DFT results

LaCo2BP (I4mm); r²SCAN; magnetic moment 0.00 μB/atom
FePdTeO6 (P4_2nm); r2SCAN+U; magnetic moment 0.44 μB/atom
C16H32CoN6O14 (P-1); r2SCAN+rVV10; magnetic moment 0.04 μB/atom
Cs3SnCl6 (P2_1/c); r2SCAN+rVV10; magnetic moment 0.00 μB/atom
ZrFe4B4 (P4_2/nmc); r²SCAN; magnetic moment 0.00 μB/atom
GdCuSnSe2S (Cmcm); r²SCAN; magnetic moment 0.00 μB/atom
BaAgNpSe3 (Cmcm); r2SCAN+rVV10; magnetic moment 0.67 μB/atom
ZnFe2Cl8 (C2/m); r2SCAN+U+rVV10; magnetic moment 0.00 μB/atom